First-principles data

crystal  space group  system  method  remark  result
added Cr atom in a-SiCN:H (H content 39 at.%)  -  q = 0, average of the lowest-energy sites of the cells  DFT (r2SCAN)  this method missed its lab check; the glass is a bond-switching model  NN distance around Cr 1.90 Å
gallium monoarsenide (GaAs)  No. 216  substitutional Cr on the Ga site at the As-core undissociated 60° dislocation, Burgers vector 1/2⟨110⟩, line along ⟨110⟩, glide plane (111), core structure: glide set, with a 5/7 ring and a single period, one defect per 16.0 Å of line  DFT (r2SCAN)  -  nearest-neighbor distance of Cr in bulk, q = -1 2.46 Å; Löwdin charge of Cr in the bulk, charge state -1 0.86 e; m_Hirshfeld(Cr) in the bulk, q = -1 3.57 μB
Cr atom dissolved interstitially in amorphous InGaZnO4  -  q = +3, average of the lowest-energy sites of the cells  DFT (r2SCAN)  this method missed its lab check; a learned potential made the glass  NN distance around Cr 1.90 Å